Calculated properties

PET-OMat-S (machine-learned potential) gives orthorhombic ordered Zr1.5Ti0.5NbGe2 in Amm2, No. 38 ([001], [010] shear strain component = +6.75%) a strain energy of 20.44 meV/atom and a shear stress σ_s of 5.827 GPa.

PET-OMAD-S (machine-learned potential) gives tetragonal Ga3SbAs2 in I-4m2, No. 119 (remark: without LO-TO splitting) a highest phonon wavenumber at q = 0 (without LO–TO splitting) of 245 cm^-1.

MACE-MPA-0 (machine-learned potential) predicts that trigonal Ga2Au3PdCa2 in P3m1, No. 156 has a second-order elastic constant C44 of 28.64 GPa, a Poisson's ratio from the Hill-averaged bulk and shear moduli of 0.310, a longitudinal sound velocity v_l (polycrystalline) of 3.182 km s⁻¹, a S-wave velocity of the polycrystalline material of 1.671 km s⁻¹ and a Debye temperature from elastic constants of 202.1 K.

PBEsol gives C54 TiGe2 in Fddd a DOS within ~0.2 eV of E_F of 0.360 states/eV per atom.

r2SCAN predicts that monoclinic Al4AsP3S8Se8 in C2, No. 5 has a theoretical E_g (direct) of 1.799 eV.

r²SCAN-L gives tetragonal CuRh5Mn2 in I4/mmm, No. 139 (under an applied pressure of 16 GPa) (remark: not the ground state) a magnetic moment per atom of 0.0 μB per atom.

HSEsol predicts that triclinic C24H18N6 in P-1, No. 2 has a theoretical E_g (direct) of 0.499 eV.

PET-OMat-S (machine-learned potential) gives monoclinic Ta2Nb4As3Bi3 in Cm, No. 8 ((100)-plane biaxial strain: -3%) a strain energy of 26.29 meV/atom and a mean in-plane normal stress in the tension-positive convention of -6.490 GPa.

optB88-vdW predicts that tetragonal Ti2ZrPb3O9 in P4/mmm, No. 123 (under an applied pressure of 1.5 GPa) has a theoretical energy gap of 1.6 eV.

vdW-DF-C09 predicts that monoclinic ordered GaTe0.25Se0.75 in Cm, No. 8 has a theoretical energy gap of 0.8 eV.

HSE12s gives antiperovskite SnCa3O in Pm-3m, No. 221 ([111] axis strained uniaxially by -1.5%) a theoretical E_g (direct) of 0.372 eV, a strain energy of 2.180 meV/atom and a tension-positive uniaxial stress of -2.001 GPa.

r2SCAN predicts that φ-AgIn2 in I4/mcm (+1.5% uniaxial strain along [110], other dimensions held) has a nearest-neighbor distance averaged over all atoms of 2.942 angstrom, a d_min(In–first shell) of 2.969 angstrom and a first-shell In bond distance (max.) of 3.722 angstrom.

B1WC predicts that LiNbO3-type zinc metatitanate in R3c, No. 161 has a theoretical E_g (direct) of 4.455 eV. In the lab, ZnTiO3 (R-3) shows a band gap of 3.06 eV.

r2SCAN gives rhombohedral Co7Mo6 in R-3m, No. 166 ([0001] axis strained uniaxially by +2.4%) a theoretical energy gap of 0.0 eV.

r2SCAN gives tetragonal ordered InP0.5Sb0.5 in P-4m2, No. 115 (under an applied pressure of 4.5 GPa) an a-axis lattice constant of 5.394 angstrom, a c-axis lattice parameter of 3.133 angstrom, a ρ_calc of 6.964 g/cm^3, a nearest-neighbor distance averaged over all atoms of 2.780 angstrom, a d_min(In–first shell) of 2.724 angstrom and a first-shell In bond distance (max.) of 3.325 angstrom.

PBEsol gives orthorhombic CoZnO2 in Pmmm, No. 47 a ρ_calc of 6.932 g/cm^3, a nearest-neighbor distance averaged over all atoms of 2.090 angstrom, an a-axis lattice constant of 2.886 angstrom, a unit-cell edge length b of 3.024 angstrom, a c-axis lattice parameter of 4.291 angstrom and a mean Co-site bond distance (CN = 6) of 2.108 angstrom.